First-principles data

AlN, hafnium–vacancy defect pair (Hf$_{\mathrm{Al}}$–V$_{\mathrm{Al}}$), charge +1, spin 3/2, about Cs symmetry, nucleus: N with 2 Al at 1.84 Å and 1 Hf at 1.96 Å, 3.27 Å from the atom with the most spin by HSE06 (remark: the ground state is unsure) -> p-projected spin magnetization within the atom's PAW sphere 0.105 electrons
monoclinic HfO$_{2}$, tin–titanium defect pair (Sn$_{\mathrm{Hf}}$–Ti$_{\mathrm{Hf}}$), charge +1, spin 1/2, about C1 symmetry, nucleus: O with 1 Sn at 2.03 Å and 2 Hf at 2.07 to 2.18 Å, 2.8 Å from the atom with the most spin by HSE06 -> p-projected spin magnetization within the atom's PAW sphere 0.023 electrons
sinoite (Si$_{2}$N$_{2}$O), bismuth substitutional on silicon, charge 0, spin 1/2, about C1 symmetry, nucleus: N with 2 Si at 1.70 to 1.71 Å and 1 Bi at 2.10 Å, 3.35 Å from the atom with the most spin by HSE06 -> p-projected spin magnetization within the atom's PAW sphere 0.061 electrons
monoclinic InGaZnO$_{4}$ (space group P2/m, #10), gallium–lithium defect pair (Ga$_{\mathrm{Zn}}$–Li$_{\mathrm{Zn}}$), Ga and Zn ordered in rows, charge +1, spin 1/2, about C1 symmetry, nucleus: O with 1 Ga at 1.92 Å, 1 Li at 2.01 Å and 1 Zn at 2.04 Å, with the most spin by HSE06 -> p-projected spin magnetization within the atom's PAW sphere 0.678 electrons
HfZrO4 (space group Pc), Fe on Hf's site, polar orthorhombic phase, Hf and Zr in alternate (001) planes, charge +1, spin 5/2, about C1 symmetry, nucleus: O with 1 Fe at 2.07 Å, 1 Hf at 2.09 Å and 2 Zr at 2.11 to 2.25 Å, 2.07 Å from the atom with the most spin by HSE06 (remark: a lower, rearranged state exists) -> p-projected spin magnetization within the atom's PAW sphere 0.109 electrons
4H-SiC, nitrogen–silicon defect pair (N$_{\mathrm{C}}$–Si$_{\mathrm{C}}$), 4H polytype, charge 0, spin 1/2, on the hexagonal site of C and the quasi-cubic site of C, about Cs symmetry, nucleus: N with 4 Si at 1.88 to 1.91 Å, part of the defect, 1.91 Å from the atom with the most spin by HSE06 (remark: this charge is never the stable one) -> p-projected spin magnetization within the atom's PAW sphere 0.012 electrons
beta-Si$_{3}$N$_{4}$ (space group P6$_{3}$/m, #176), niobium substitutional on silicon, charge 0, spin 1/2, about Cs symmetry, nucleus: N with 2 Si at 1.69 to 1.70 Å and 1 Nb at 1.95 Å, 1.95 Å from the atom with the most spin by HSE06 -> p-projected spin magnetization within the atom's PAW sphere -0.003 electrons
baddeleyite (ZrO$_{2}$), zinc substitutional on zirconium, charge -1, spin 1/2, about C1 symmetry, nucleus: O with 1 Zn at 2.00 Å and 2 Zr at 2.02 to 2.08 Å, 2.72 Å from the atom with the most spin by HSE06 (remark: this charge is never the stable one) -> p-projected spin magnetization within the atom's PAW sphere 0.031 electrons